## amorphous InGaZnO4 with 6.9 OH per nm², surface Ga atom (bonded to 3 O, and to O of the adsorbate; 1.2 Å below the adsorbate-free surface's top heavy atom) beside intact adsorbed AlMe2(OiPr), coverage 0.86 per nm²
r2SCAN+rVV10 results
remark: one small patch, and a learned potential made the glass; the surface is metastable, as it has a lower form; a bond of the surface opens
minimum bond distance r_min(Ga–O): 1.82 Å
longest Ga–O bond length: 1.88 Å
Ga(surface)-O(adsorbate) bond distance: 1.89 Å